Within SevenNet-0+D3(BJ) (machine-learned potential), a Ca2 Cu1 F8(100) slab (C2/m, no. 12) (13.3 Å film) is found to have a surface energy γ of 0.6 J m-2.

The (001) surface of ZrSnO4 (C2/c) (5.7 Å film) was studied in LDA (remark: doubtful: it includes the strain energy of another functional's geometry), where its surface energy γ equals 1.8 J m-2.

The (100) surface of MoPd7 (I4/mmm) (3.9 Å film) was studied in r2SCAN, where its surface energy γ equals 1.8 J m-2.

Within r2SCAN, a N2 W1 Zn1(11-20) slab (P6_3/mmc, no. 194) (4.3 Å film) is found to have a surface energy γ of 2.6 J m-2.

The (11-20) surface of Al5P2Sb3 (R3m) (6.2 Å film) was studied in HSE06, where its surface energy γ equals 0.7 J m-2.

Within optB88-vdW, an inverse Heusler Fe2CoSi(110) slab (7.8 Å film) (remark: doubtful: it includes the strain energy of another functional's geometry) is found to have a surface energy γ of 2.5 J m-2.

Within r2SCAN+rVV10, a H2 S1 Se1 Y2(11-20) slab (P-3m1, no. 164) (7.5 Å film) is found to have a surface energy γ of 1.2 J m-2.

Within PBEsol, a Fe1 Ni1 Pd1 Pt1(100) slab (I-4m2, no. 119) (3.8 Å film) is found to have a surface energy γ of 2.2 J m-2.

Within MACE-MPA-0 (machine-learned potential), a Cu1 In1 Pd1 Ti1(110) slab (F-43m, no. 216) (4.4 Å film) is found to have a surface energy γ of 1.1 J m-2.

Within PBEsol, an Al1 Cu2(001) slab (Cmcm, no. 63) (8.5 Å film) is found to have a surface energy γ of 1.4 J m-2.

an In1 Pt5(010) slab (Cmmm, no. 65) (11.9 Å film) was studied in optB88-vdW (remark: doubtful: it includes the strain energy of another functional's geometry), where its surface energy γ equals 2.1 J m-2.

an ordered Hf0.5Zr0.5Ag(110) slab (P4mm, no. 99) (12.1 Å film) was studied in WC (remark: doubtful: it includes the strain energy of another functional's geometry), where its surface energy γ equals 1.8 J m-2.

The (0001) surface of Ca3WN3 (P63/m) (7.5 Å film) was studied in HSE06 (remark: doubtful: it includes the strain energy of another functional's geometry), where its surface energy γ equals 0.5 J m-2.

The (100) surface of RbMgBi (P4/nmm) (12.4 Å film) was studied in HSE06, where its surface energy γ equals 0.4 J m-2.

Within PBEsol, an Al3 Si2 Y2(100) slab (C2/m, no. 12) (14.9 Å film) is found to have a surface energy γ of 1.4 J m-2.

Within r2SCAN, the (001) surface of Pd2In (Pnma) (8.2 Å film) is found to have a surface energy γ of 1.3 J m-2.

Within rev-vdW-DF2, a Ga2 Pd2 Y1 Zn1(11-20) slab (P-3m1, no. 164) (8.5 Å film) (remark: doubtful: it includes the strain energy of another functional's geometry) is found to have a surface energy γ of 1.4 J m-2.

Within r2SCAN, the (101) surface of W5RuIr4 (P4/mmm) (10.9 Å film) is found to have a surface energy γ of 3.5 J m-2.

Within MS0, the (010) surface of MgZn2Se2Te (Cm) (8.3 Å film) (remark: doubtful: it includes the strain energy of another functional's geometry) is found to have a surface energy γ of 0.4 J m-2.

Within PET-MAD-S 1.6 (machine-learned potential), the (110) surface of Fr2NaInF6 (Fm-3m) (9.5 Å film) is found to have a surface energy γ of 0.4 J m-2.

Within LDA, the (010) surface of Y3Sc2InN6 (Cmmm) (21.3 Å film) (remark: doubtful: it includes the strain energy of another functional's geometry) is found to have a surface energy γ of 1.3 J m-2.

Within LDA, the (110) surface of La2OSe2 (Cmc21) (16.1 Å film) (remark: doubtful: it includes the strain energy of another functional's geometry) is found to have a surface energy γ of 1.0 J m-2.

an Al2 Hf1 Pd4 Ti1(11-20) slab (P-6m2, no. 187) (10.6 Å film) was studied in r2SCAN, where its surface energy γ equals 1.9 J m-2.

The (100) surface of BaRuRhP2 (I-4m2) (7.9 Å film) was studied in PET-MAD-S 1.6 (machine-learned potential), where its surface energy γ equals 1.3 J m-2.